crystal	symmetry	system	functional	remark	result	expt.
Y2ScNiCu2Al3	Amm2, no. 38	Pd substituting for Cu, 1 in 8	HSE06 hybrid DFT	-	substitution energy E_sub -1.55 eV	-
epsilon-FeSi	-	Cu substituting for Fe, 1 in 16	r2SCAN meta-GGA	-	calculated occupied-unoccupied gap 0.000 eV	-
Nb3Br8	-	2D sheet	MGGAC	doubtful	electron work function 4.76 eV	-
ZnO(0 1 0)	Pbca, no. 61	9.6 Å film	r2SCAN meta-GGA	-	calculated band gap 1.68 eV	bulk ZnO (P63mc): band gap = 3.4 eV (298 K)
K2Cd3SnP4	P1	-	HSE06 hybrid DFT	-	calculated occupied-unoccupied gap 0.117 eV	-
VCuGa2	P4/mmm, no. 123	Pd substituting for Cu, 1 in 8	HSE06 hybrid DFT	-	substitution energy E_sub -0.71 eV	-
La6InAu11Ag3Ga9	C222, no. 21	-	GGA-PBEsol	-	density of states N(E) averaged over approximately E_F ± 0.4 eV 0.559 states/eV per atom	-
ZrTiCu	I4mm, no. 107	-	r2SCAN-L	doubtful: it includes the strain energy of another functional's geometry	formation enthalpy -0.10 eV/atom	-
MoO2(3 1 1)	Fm-3m, no. 225	8.9 Å film	r2SCAN+D3(BJ)-ATM	-	E_vac − E_CBM 4.05 eV	-
IrIn	C2/m	(100) surface, 6.5 Å film	GGA-PBEsol	doubtful: the cells may differ in a second way, such as a distortion that only some of them made, so their differences needn't come from the stated change	γ_surf 1.11 J/m²	-
TiCu3	Pm-3m, no. 221	-	HSE06 hybrid DFT	-	density of states N(E) averaged over approximately E_F ± 0.4 eV 0.684 states/eV per atom; electron spin polarization in an energy window around E_F 40.56 %; maximum local spin moment 1.429 μB	-
Al7P3As4	R3m, no. 160	neutral Al-on-As antisite (site 2 of 4), 56-atom cell, from the pure elements	r2SCAN+rVV10	doubtful: it includes the strain energy of another functional's geometry	defect formation enthalpy ΔH_f 3.88 eV	-